First-principles data

Pt₃BiO₈ (P6₃mc) was studied in r2SCAN meta-GGA, where its average self-force constant of Bi equals 202 N/m, its average self-force constant of Pt equals 680 N/m and its average self-force constant of O equals 231 N/m. Within r²SCAN+U, VNb₆Tl₂Cl₁₈ (R3̄) is found to have an average self-force constant of Tl of 13 N/m, an average self-force constant of Nb of 294 N/m, an average self-force constant of V of 97 N/m and an average self-force constant of Cl of 97 N/m. Within r2SCAN meta-GGA, GaYSi (Imma) is found to have an average self-force constant of Y of 104 N/m, an average self-force constant of Ga of 150 N/m and an average self-force constant of Si of 159 N/m. Within r²SCAN+rVV10, InLiSe₂ (Pna2₁) is found to have an average self-force constant of Li of 45 N/m, an average self-force constant of In of 146 N/m and an average self-force constant of Se of 112 N/m. BeZnS₂ (Pmn2₁) was studied in r2SCAN meta-GGA, where its average self-force constant of Zn equals 126 N/m, its average self-force constant of Be equals 127 N/m and its average self-force constant of S equals 176 N/m. Sr3Al3Ge2SbO14 (P321) was studied in r2SCAN meta-GGA, where its average self-force constant of Sr equals 109 N/m, its average self-force constant of Al equals 411 N/m, its average self-force constant of Ge equals 626 N/m, its average self-force constant of Sb equals 633 N/m and its average self-force constant of O equals 263 N/m. Al₃NaRb₂F₁₂ (P2₁/m) was studied in r2SCAN meta-GGA, where its average self-force constant of Rb equals 31 N/m, its average self-force constant of Na equals 63 N/m, its average self-force constant of Al equals 404 N/m and its average self-force constant of F equals 154 N/m. Within r2SCAN meta-GGA, GdLa₁₅O₂₄ (C2) is found to have an average self-force constant of La of 199 N/m, an average self-force constant of Gd of 207 N/m and an average self-force constant of O of 113 N/m. Within r²SCAN+rVV10, PdN₂O₆ (P2₁/c) is found to have an average self-force constant of Pd of 351 N/m, an average self-force constant of N of 901 N/m and an average self-force constant of O of 403 N/m. Within r2SCAN meta-GGA, Sr3TiGe2O9 (P-3m1) is found to have an average self-force constant of Sr of 124 N/m, an average self-force constant of Ti of 347 N/m, an average self-force constant of Ge of 378 N/m and an average self-force constant of O of 195 N/m. Within r²SCAN+U, MnPtF6 (R-3) is found to have an average self-force constant of Mn of 161 N/m, an average self-force constant of Pt of 819 N/m and an average self-force constant of F of 148 N/m. Within r²SCAN+rVV10, Ba2InGaS5 (Cmc21) is found to have an average self-force constant of Ba of 82 N/m, an average self-force constant of In of 114 N/m, an average self-force constant of Ga of 165 N/m and an average self-force constant of S of 104 N/m.